| Formula | Symmetry | Case | Functional | Remark | Result | experiment |
|---|---|---|---|---|---|---|
| ThRhSi₃ | I4mm | (100)-oriented surface, d_slab = 6.4 Å | PET-MAD-S 1.6 (machine-learned potential) | - | surface energy σ 1.34 J/m2 | - |
| Co | - | (111)-oriented slab, ≈10 Å thick, Co → Cu substitution at the outermost Co sites | DFT (PBE) | - | near-Fermi-level density of states (DOS, window half-width ≈ 0.2 eV) 0.841 states/eV per atom; DOS spin polarization near E_F -59.73 %; maximum spin magnetic moment on a single atom 1.611 μB | - |
| α-quartz GeO₂ | - | (0001)-oriented surface, d_slab = 7.6 Å | r2SCAN meta-GGA | - | IP 8.60 eV | - |
| In₃P₂As | P3m1 | (112̄0)-oriented surface, d_slab = 8.4 Å | DFT (PBEsol) | - | ⟨d_NN⟩ 2.540 angstrom; separation of the film's two opposite outermost atomic planes 7.085 angstrom; shortest interatomic distance 2.513 angstrom | - |
| ZrTi3O8 | Cmmm | (100) surface, 9.7 Å film | SevenNet-l3i5 (machine-learned potential) | - | surface energy σ 0.72 J/m2 | - |
| SnSi₅ | Imm2 | (010)-oriented surface, 5.9 Å thick hydrogen-passivated film | DFT-LDA | - | calculated minimum vertical band gap 1.077 eV | - |
| BiTeI | P3m1 | neutral V_Bi defect, supercell size: 27 atoms, reference: pure elements | PBE+D3(BJ) | doubtful | formation energy 3.30 eV | - |
| B₃Al₃P₅As | Pmm2 | neutral V_P defect (site 2 of 3), periodic cell with 24 atoms | B3LYP | - | calculated E_LUMO − E_HOMO 0.000 eV; total magnetic moment per cell 1 μB; maximum spin magnetic moment on a single atom 0.149 μB | - |
| rock-salt AlN | - | (110)-oriented surface, d_slab = 21.5 Å | DFT (PBEsol) | - | IP 4.58 eV | AlN (P63mc): ionisation energy 9.5 eV (air-exposed epitaxial film, unchanged after sputter and anneal, synchrotron ARUPS) |
| FePt | - | (110)-oriented slab, parent-cubic {100} orientation, with a thickness of about 11 Å | DFT (PBEsol) | - | near-Fermi-level density of states (DOS, window half-width ≈ 0.2 eV) 0.889 states/eV per atom; maximum spin magnetic moment on a single atom 3.055 μB | - |
| CdHg₂Te₃ | P3m1 | - | PET-OMAD-S (machine-learned potential) | - | volume per atom 34.5 Å^3/atom | - |
| ordered Mg₀.₂₅Zn₀.₇₅S₀.₅Se₀.₅ | P3m1 | (112̄0)-oriented surface, d_slab = 8.0 Å | PBEsol+D3 | - | calculated electronic band gap 2.56 eV | - |
| FeCoPt | Imm2 | (100) surface, 3.9 Å film | SevenNet-0 (machine-learned potential) | - | surface energy σ 2.24 J/m2 | - |
| HfSnTeSSe₂ | - | two-dimensional (2D) nanosheet | DFT (PBE) | - | ⟨d_NN⟩ 2.663 angstrom; separation of the outermost nuclei along the surface normal 3.545 angstrom; cell length a 7.661 angstrom; unit-cell edge length b 7.680 angstrom; avg. distance from S to its 3 NNs 2.598 angstrom; avg. distance from Te to its 3 NNs 2.973 angstrom | - |
| Al₂GaP₂As | P3m1 | (112̄0)-oriented surface, d_slab = 5.9 Å | PBE+D3(BJ) | doubtful: it includes the strain energy of another functional's geometry | surface energy σ 1.08 J/m2 | - |
| C54 TiSi₂ | - | neutral Nᵢ defect, 36-atom simulation cell, +2.4% equibiaxial strain parallel to (001) | DFT (PBE) | - | largest atomic shift in the host crystal 0.318 angstrom | - |
| α-LiAlO₂ | R3̄m | P_O defect, -0.75% (0001) biaxial strain ({111} of the parent cubic lattice), 1 out of 14 replaced | PBEsol+D3(BJ) | doubtful: it includes the strain energy of another functional's geometry | ΔE_sub 10.21 eV | - |
| InGaZnO₄ | R3m | (112̄0)-oriented surface, d_slab = 5.0 Å | DFT-LDA | doubtful: it includes the strain energy of another functional's geometry | surface energy σ 1.52 J/m2 | - |
| Li₃PS₂Se₂ | Fmm2 | neutral Se_S defect, periodic cell with 32 atoms | HSE06@PBE | - | calculated maximum gap around the Fermi energy 3.158 eV; calculated E_LUMO − E_HOMO 3.158 eV | - |
| Nb2AsP | Imm2 | (010) surface, 5.1 Å film | WC | - | work function 4.51 eV | - |
| ThCr2Si2-type BaRh₂As₂ | - | Al_As defect, 1 out of 10 | r2SCAN meta-GGA | - | ΔE_sub 0.33 eV | - |
| CoCuAl₂ | P4/mmm | - | DFT-LDA | - | near-Fermi-level density of states (DOS, window half-width ≈ 0.4 eV) 0.468 states/eV per atom; maximum spin magnetic moment on a single atom 0.001 μB | - |
| fluorite-type CoSi2 | Fm-3m | (111) surface, 9.2 Å film | DFT (PBE) | doubtful: it includes the strain energy of another functional's geometry | surface energy σ 1.50 J/m2 | - |
| MoWPt3Au3 | I4mm | - | r2SCAN meta-GGA | - | near-Fermi-level density of states (DOS, window half-width ≈ 0.4 eV) 1.412 states/eV per atom | - |
| B1 MgS | - | - | DFT (PBE) | - | cell length a 5.230 angstrom; mass density 2.617 g/cc; ⟨d_NN⟩ 2.615 angstrom; avg. distance from S to its 6 NNs 2.615 angstrom | a = 5.2 Å (cubic, 298 K), density 2.68 g/cm³ (pycnometry) |
| Zn₃Ta₂O₈ | C2/c | neutral Ta_Zn defect (site 1 of 2), supercell size: 26 atoms, reference: pure elements | DFT (PBE) | doubtful: it includes the strain energy of another functional's geometry | formation energy 1.93 eV | - |
| tetragonal TlS | I4/mcm | Pb substituting for Tl (10-fold site), 1 in 16 | DFT (PBEsol) | - | calculated E_LUMO − E_HOMO 0.000 eV | - |
| GeTe | - | neutral V_Te defect in a sheet, periodic cell with 36 atoms | BLYP | - | IP 3.74 eV | - |
| KNaSe | F-43m | - | HSEsol | - | calculated maximum gap around the Fermi energy 2.860 eV; calculated E_LUMO − E_HOMO 2.860 eV | - |
| TaNbSi | P3m1 | (112̄0)-oriented surface, d_slab = 5.0 Å | DFT (PBE) | - | ⟨d_NN⟩ 2.498 angstrom; separation of the film's two opposite outermost atomic planes 4.158 angstrom; shortest interatomic distance 2.464 angstrom | - |
| w-BN | P6₃mc | (101̄0)-oriented surface, d_slab = 4.4 Å | WC | - | surface energy σ 0.15 J/m2 | - |
| AuCd | R-3m | (11-20) surface, 10.5 Å film | DFT (PBEsol) | - | work function 4.35 eV | - |